DFT results

HInO₅Se (space group P2₁/c), (100) slab / HSE06, as a correction to r2SCAN+rVV10 (remark: about 0.9 eV more on a face of like energy) / HSE06 ionization potential: 9.62 eV / depth of the HSE06 conduction band edge below the vacuum level at the most stable surface: 4.73 eV
Ag₃Te₄V (space group P-43m) / r2SCAN+rVV10 / formation energy from the elements: -0.15 eV per atom
C₂Cl₂PZr₄ (space group P6₃/mmc) / DFT (r2SCAN) / formation energy from the elements: -1.52 eV per atom
Al₂HfPt₅ (space group I4/mmm), (114) slab / DFT (r2SCAN) / WF: 4.96 eV
HgAl2SiAs4 (space group I-42m) / G0W0 with spin-orbit coupling / calculated E_g: 1.94 eV
As₃La₂Li₃ (space group P6₃/mcm) / r2SCAN+rVV10 / calculated E_g: 0.75 eV
O₉Y₄ (space group C2/m), (001) slab / r2SCAN+rVV10 / surface energy γ: 0.66 J m-2
AsHfSi (space group Pnma), (011) slab / DFT (r2SCAN) / surface energy γ: 1.25 J m-2
CoSi₃Th (space group I4mm), (101) slab, nonmagnetic calculation / DFT (r2SCAN) / surface energy γ: 1.67 J m-2
MgO₄Zn₃ (space group Cm) / DFT (r2SCAN) / G: 44 GPa / tensile modulus: 120 GPa
N₄SiSnZn₂ (space group Pmn2₁), (010) slab / r2SCAN+rVV10 / ionisation energy: 5.43 eV
CuNaO₄Y₂ (space group P-3m1) / hybrid DFT (HSE06) / net magnetic moment μ: 0.00 Bohr magnetons per atom
Cd₅ClHS₆Zn (space group Cmc2₁) / HSE06+D3 / net magnetic moment μ: 0.00 Bohr magnetons per atom
Na4V2O7 (space group P212121) / DFT (r2SCAN) / self-trapping energy E_ST for electrons: 0.98 eV / electron polaron level below the CBM: 2.15 eV / E_ST (electron localised on a metal or metalloid): 0.98 eV
CuSiSr (space group Immm) / DFT (r2SCAN) / net magnetic moment μ: 0.00 Bohr magnetons per atom
CuIn₂PS₂ (space group I-4m2) / the study of doping limits (r2SCAN, against HSE06's band edges) / n-type pinning energy below the CBM: -0.40 eV / E_pin(p-type) − E_VBM: 0.44 eV
LiS₂Sb (space group R-3), (0001) slab / r2SCAN+D4 / surface energy γ: 0.33 J m-2
Ca₉Li₂Ni₄O₃₂PbSi₈ (space group P1) / DFT (r2SCAN) / formation energy from the elements: -2.78 eV per atom
TaPt5Al (space group P4/mmm) / DFT (r2SCAN) / G: 104 GPa / tensile modulus: 272 GPa
O₄Rb₂Te (space group C2/m) / hybrid DFT (HSE06) / calculated E_g^dir: 4.78 eV / calculated E_gap with SO coupling: 4.66 eV / volumetric mass density: 3.99 g/cm^3 / formation energy ΔE_cp relative to the most competing phases: -55 meV/atom
Sr4Hf3O10 (space group I4/mmm), (001) surface / DFT (r2SCAN) / ionisation energy: 4.72 eV
Al₂Ni₆Tm₃ (space group Im-3m) / DFT (r2SCAN) / average volume per atom: 15.3 Å³/atom
NiAs-type BiNi / DFT (r2SCAN) / G: 42 GPa / tensile modulus: 110 GPa
Mg₁₀Ni₃O₁₆ (space group C2/m) / r2SCAN+U / bulk elastic modulus: 147 GPa